DFT results

compound; space group; system; functional; remark; hole mass (harmonic mean over directions) [m_e]
cadmium(II) chloride; R-3m; -; LDA+SOC; doubtful; 1.243
ordered Sn0.5Si0.5O2; R-3m; -; r2SCAN+rVV10; doubtful; 3.701
InTeI; P2_1/c; -; optB88-vdW; -; 0.623
ordered Ga1.5Al0.5BN3; Amm2; -; rev-vdW-DF2; doubtful; 0.499
ThHf2O6; C2/m; -; DFT (r2SCAN); doubtful: two programs disagree under PBEsol; 1.566
Ba2ZrPbO6; Fm-3m; -; DFT-PBE; doubtful; 1.294
PbGeSSe; Pmn2_1; [001], [100] shear strain component = +1.5%; DFT-PBE; doubtful; 0.494
GaAlP2; P-4m2; -0.8% biaxial strain in the (100) plane; DFT (LDA); -; 0.264